DFT results

According to HSE, Li substituting for Mo in A15 Mo3Pt [Pm-3n] (1 in 24) has a substitution energy E_sub of 0.59 eV.
According to r²SCAN, the (110) surface of TaNb2W3 [P4/mmm] (9.1 Å film) has a work function Φ of 4.72 eV.
At the GGA-PBEsol level, CaMg5Y4 [No. 123] shows a B_0 of 39 GPa.
According to LDA, Zr7As4 [No. 2] has a N(E) within ~0.4 eV of E_F of 0.715 states/eV per atom.
According to HSE, the (101) surface of TaRu2 [I41/amd] (7.6 Å film) has a work function Φ of 4.38 eV.
According to BEEF-vdW, LaCuGa [No. 189] (remark: doubtful: it includes the strain energy of another functional's geometry) has an E_form of -0.43 eV atom⁻¹.
At the HSE level, Vac_{Ti} (q = 0) (12-fold site) in Ti3B2 [No. 127] (30-atom supercell, B-rich conditions) (remark: doubtful: it includes the strain energy of another functional's geometry) shows a defect formation enthalpy ΔH_f of 0.71 eV.
At the r²SCAN level, CaSnS2 [No. 129] (remark: doubtful: the k-points may have missed a band edge, or a crossing of bands) shows a calculated largest spacing between adjacent energy levels near the Fermi level of 0.680 eV and a calculated E_gap (HOMO-LUMO) of 0.680 eV.